Computed values

We ran r2SCAN+U on NiTi3V2(PO4)6 (R3) (at 600 K) and found that its κL along a in a single 100 nm grain is 2.1 W m⁻¹ K⁻¹, its lattice thermal conductivity along the b axis within a single 100 nm grain is 2.1 W m⁻¹ K⁻¹ and its intragranular κ_lat along the c axis (grain size 100 nm) is 1.9 W m⁻¹ K⁻¹.